Simulation summary

crystal  space group  case  method  in-plane normal stress in the [001] direction at the highest stress (tensile positive, compressive negative) [GPa]  in-plane normal stress perpendicular to [001] at maximum stress (tension positive) [GPa]  shortest Ta–Al bond length at peak stress among bonds present in the unstrained crystal [Å]  longest Ta-Al distance at maximum stress among pairs that are neighbours in the undeformed lattice [Å]  shortest interatomic distance d(Al–Al) at the highest stress for pairs that were neighbours before straining [Å]  length of the longest original Al–Al bond at the stress maximum [Å]
TaAl3  I4/mmm  D022 structure, in uniaxial strain normal to (110), lateral lattice held  r2SCAN meta-GGA  9.03  5.84  2.71  3.28  2.71  3.28